First-principles data

Crystal & System & Theory & Remark & Lower limit of log10 of the uptake rate on W(110) over that on SiO2 (150 °C) & Lower limit of log10 of the uptake rate on W(110) over that on SiO2 (350 °C) & Upper limit of log10 of the uptake rate on W(110) over that on SiO2 (150 °C) & Upper limit of log10 of the uptake rate on W(110) over that on SiO2 (350 °C) \\
\hline
bare W(110) vs. a-SiO₂ (4.1 OH/nm²) & initial uptake of dichlorobis(cyclopentadienyl)hafnium after the inhibitor aniline (100 Pa; a layer with a one-molecule gap in each cell wherever it stays), partial pressure of the precursor: 10 Pa & transition-state theory on r²SCAN+rVV10 (no better than guessing on published processes) & this method missed its lab check on sticking probabilities; first steps on ideal surfaces, not a film's selectivity; one patch of a glass that a learned potential made; the limits are for a further step that takes 1 s or no time; the reference surface relaxed to a lower form; the slab has a lower form; this approach missed its lab check on selectivity; uptake on SiO2 may be too low; uptake on W(110) may be too high & 0.0 & 1.5 & 2.0 & 3.6 \\